PET-MAD (a learned potential) predicts that a Σ9(114) grain boundary in Cu with its tight atom taken out, in a 2-fold cell has an excess volume of 0.285 Å.
r2SCAN gives the W Σ5(310) GB with S inserted into cavity 1 an excess volume of 0.793 Å and a grain boundary specific resistivity of 2.213 fΩ m².